Simulation summary

Crystal	Case	Theory	Hf-O distance (bond to the leaving group) [Å]	Magnitude of the imaginary frequency [cm-1]
the transition state in the aqueous cleavage of the Hf-O bond of Hf(OSiH3)2(OH)-OSiH3 (a cluster model of a silicate of Hf) by water	3 further explicit waters, in pure water, hydrolysis; at this point: Hf-O breaks	B3LYP-D4/C-PCM	3.371	50